Calculated properties

the La-Ru-Au compound La6RuAu5 [Immm, orthorhombic] was studied in r²SCAN, where its quadrupole coupling size (Ru) equals 4.41 MHz and its highest NQR line (Ru) equals 1.28 MHz. Within r2SCAN with HSE06 band edges, a Hf substitutional on Ga in monoclinic Ga2O3 (4i, frac. coords. 0.34 0 0.19, growth conditions minimizing the defect's E_form) (remark: further charges may be stable) is found to have a formation energy with Fermi level in mid gap of -0.59 eV.